DFT results

At the DFT-PBEsol level, Pb₅Sn₂S₅Se₂ (R3m, rhombohedral) shows an E_form of -0.5 eV per atom. According to DFT-r2SCAN, Sr₆PbO₈ (Fm3̄m, cubic) (remark: without LO-TO splitting) has a highest optical phonon frequency at Γ of 455 cm⁻¹.